AlHI adsorbed on the Al/Ni termination of NiAl(110) by rev-vdW-DF2 -> shortest interfacial Al–Ni bond, adsorbate Al to surface Ni 2.33 Å, shortest bond from adsorbate Al to surface Al 2.81 Å, shortest interfacial H–Ni bond, adsorbate H to surface Ni 1.56 Å, d_Al–H of the adsorbed species 1.87 Å, d_Al–I of the adsorbed species 2.48 Å